{"compound": "Ti4Fe2As3", "space_group": "Amm2", "method": "SOGGA", "electronic DOS in a window of about ±0.2 eV centered on the Fermi energy [states/eV per atom]": 0.816, "spin polarisation of the electronic states near the Fermi level [%]": -17.56, "maximum spin magnetic moment on a single atom [Bohr magnetons]": 1.471}
{"compound": "tetragonal SnZn2Mg3", "space_group": "P4/mmm", "method": "LDA", "electronic DOS in a window of about ±0.2 eV centered on the Fermi energy [states/eV per atom]": 0.380}